First-principles data

compound & system & method & remark & ¹⁷O NMR quadrupolar coupling parameter C_Q [MHz] \\
\hline
amorphous InGaZnO4 of low density (5.24 g/cm³) & O atom (bonded to 1 In, 1 Ga and 1 Zn at 1.80 to 2.11 Å), defect-free, quenched sample 4 & HSE06 on r²SCAN geometries & such values missed their lab check; a learned potential made the glass & 4.94 \\